First-principles data

| crystal | symmetry | case | theory | remark | result | lab value |
|---|---|---|---|---|---|---|
| Ge5Si3 | Amm2 | V_Ge^0 (site 1 of 4), supercell size: 48 atoms, chemical potential limit: Ge-rich | r²SCAN | - | ΔE_f 3.6 eV | - |
| Pb2BiBr | R-3m | - | GGA-PBEsol | - | volume per atom 33 A^3/atom | - |
| IrInO4 | P21/c | N_O (next to 2 In and 1 Ir), 1 in every 16 substituted | HSE | - | substitutional energy 3.9 eV | - |
| W2OF8 | C2/m | Ta_W, 1 in every 6 substituted | rVV10 | - | density of states within about 0.4 eV of the Fermi energy 0.521 states/eV per atom | - |
| TaNi6Zn | P4/mmm | V_Ta^0, 32 atoms per supercell | r²SCAN | - | average outward relaxation of the first-neighbor shell around the defect -0.056 Å; largest displacement magnitude among host-lattice atoms 0.064 Å | - |
| Ca2MgPt2 (100) | Immm | thickness t = 8.6 Å | MGGAC | - | work function 3.3 eV | - |
| ThCu2P2 (11-20) | P-3m1 | thickness t = 5.9 Å | HSE | - | valence band maximum below the vacuum level 4.0 eV | - |
| ilmenite-type MgGeO3 | - | P_Mg, 1 in every 8 substituted | PBEsol+SOC | - | cell spin magnetic moment 0.999 Bohr magnetons; largest local magnetic moment (spin contribution) 0.338 Bohr magnetons; maximum absolute site-resolved orbital moment m_orb 0.000 Bohr magnetons | - |
| Zn2NBr (100) | Pna21 | thickness t = 9.3 Å | PET-OMAD-S (machine-learned potential) | - | surface energy γ 0.6 J/m² | - |
| rutile GeO2 | P42/mnm | Ta_Ge, 1 in every 16 substituted | HSE | doubtful | substitutional energy -1.6 eV | - |
| Ca3PdIn3Ge2 | P-62m | - | PET-OMat-S (machine-learned potential) | - | elastic modulus C44 40.73 GPa; VRH Poisson's ratio 0.251; longitudinal sound speed in the polycrystalline material 4.130 km s⁻¹; transverse elastic wave velocity in the polycrystal 2.381 km s⁻¹; Debye temperature Θ_D from the average sound velocity 273.5 K | - |
| Ta5WAl2C4 | P-3m1 | - | HSE12s | - | density of states within about 0.4 eV of the Fermi energy 0.257 states/eV per atom | - |
| ε-Mn4N | - | - | GGA-PBEsol | - | density of states within about 0.4 eV of the Fermi energy 0.942 states/eV per atom; degree of spin polarisation around E_F 44.05 %; largest local magnetic moment (spin contribution) 3.065 Bohr magnetons | ordered moment 3.7 μB (for Mn, 300 K, corner Mn site, neutron diffraction) |
| MnZn3Te4 | P-42m | Ga_Zn (site 2 of 2), 1 in every 12 substituted | DFT-LDA | doubtful: the moment doesn't fit the electron count, so bands are partly filled on this k-mesh | cell spin magnetic moment 0.556 Bohr magnetons; largest local magnetic moment (spin contribution) 4.523 Bohr magnetons | - |
| PdAu2 | R-3m | (11-20) surface, 5.7 Å film | PBEsol+DMFT | - | calculated bandgap energy 0.0 eV | - |
| Sc5AgSe8 | F-43m | - | HSE | - | volume per atom 25 A^3/atom | - |